First-principles data

compound  symmetry  system  theory  result
KAuZrS<sub>3</sub>  Cmcm  -  DFT-PBE  average volume per atom 24 Å3/atom
Mg5ZnO6  C2/m  +2% biaxial strain in the (001) plane  HSE06@PBE  calculated E<sub>gap</sub> 5.1 eV
LiMgZnMn<sub>3</sub>O<sub>8</sub>  R3m  (0001) biaxial strain, ε<sub>∥</sub> = -2.25%, ε<sub>⊥</sub> = 0  DFT-PBEsol  density of states within about 0.4 eV of the Fermi energy 0.203 states/eV per atom; electron spin polarization in an energy window around E<sub>F</sub> -92.76 %; highest spin moment of any atom 2.167 μ_B; strain energy per atom 13.42 meV per atom; ⟨σ<sub>∥</sub>⟩ (tension positive) -9.597 GPa
TiC  P-6m2  -  revPBE  density of states within about 0.2 eV of the Fermi energy 0.205 states/eV per atom; ⟨v<sub>F</sub>⟩ 2.691 10⁵ m/s